Calculated properties

| Crystal | System | Functional | Remark | Result |
|---|---|---|---|---|
| α-cristobalite SiO2(101) surface with a coverage of 4.9 F/nm² | etch step (*O)SiF3 + FNO(g) → *ONO + SiF4(g) (FNO breaking the last Si-O back bond; once the site has reacted with 2 HF), computational cell spanning 1.63 nm² in the surface plane | r2SCAN+rVV10 | this method missed its lab check on barriers; a lower path may exist | activation energy from the adsorbed state 0.59 eV; barrier height relative to the separated reactants 0.04 eV; Ea,rev (from adsorbed products) 0.44 eV |
| Si(100) (2×1) reconstructed surface with every dimer atom capped by one H | reaction RuCpEt(CO)2 → Ru(C5H5)(CO)2* + Et* (opening one of the surface's Si-Si bonds; RuCpEt(CO)2 = dicarbonyl(cyclopentadienyl)(ethyl)ruthenium), cell footprint 1.18 nm² | rev-vdW-DF2//r2SCAN+rVV10 | r2SCAN+rVV10 missed its lab check on barriers | activation barrier from the adsorbed state 2.04 eV; TS energy relative to separated reactants 1.56 eV |